Crystal & Symmetry & Theory & Remark & Formation enthalpy [eV/atom] \\
\hline
HfZr2GeO8 & Amm2 & r2SCAN+rVV10 & doubtful: it includes the strain energy of another functional's geometry & -3.26 \\
Sr2SnRuO6 & I4/m & AM05 & doubtful: it includes the strain energy of another functional's geometry & -1.92 \\
cubic Cu$_{2}$Co & Fm$\bar{3}$m & LDA & - & 0.74 \\
rhombohedral ordered Ga$_{0.6}$Al$_{0.4}$P$_{0.6}$As$_{0.4}$ & R3m & r2SCAN & doubtful: it includes the strain energy of another functional's geometry & -0.56 \\